Simulation summary

1. splitting of surface-bound SiH2F into surface-bound SiH2 and one fluorine adatom on the silicon/titanium-terminated (131) face of C54 TiSi2 (a-axis shortest, c-axis longest): rev-vdW-DF2 transition-state F–Si bond length for the bond being broken 1.97 Å, magnitude of the TS imaginary frequency with the slab atoms held fixed 96 cm-1, transition-state net Bader charge of the adsorbate -0.53 e, zero-point energy correction to the forward activation energy -0.02 eV